DFT results

C40 VSi2(0001) / 4 atomic planes of hcp Ru(0001) / C40 VSi2(0001) junction, listed from the bottom up, matched at 1:3:1 surface cells, strained by up to 2.2%, close-packed rows parallel; DFT-r2SCAN (remark: an idealized interface); areal net Bader charge density of the lower VSi2 slab: 3.7 e/nm²; Bader net charge per nm² of interface, Ru: -8.9 e/nm²; net Bader charge per area σ_Bader of the upper VSi2: 5.2 e/nm²